Simulation summary

Within r2SCAN with half a core hole, an O atom (neighbours Ga at 1.87 Å (which has 4 O), Zn at 2.08 Å (4 O), Zn at 2.13 Å (4 O), In at 2.19 Å (6 O)) in amorphous InGaZnO4 of low density (5.24 g/cm³) (defect-free, quenched sample 2, 1 eV broadening, energy scale calibrated to ZnO's measured peak) (remark: such values missed their lab check; a learned potential made the glass) is found to have an oxygen K-edge XAS onset (0.25 Mb cross-section threshold) of 532.20 eV, an O K-edge XAS centroid (528–548 eV) of 538.69 eV, a photon energy of the 1st of 3 absorption maxima at the oxygen K edge of 534.5 eV, a position of the 2nd of 3 oxygen K-edge absorption peaks of 537.0 eV and an O K-edge XANES peak position (peak 3 of 3) of 539.7 eV.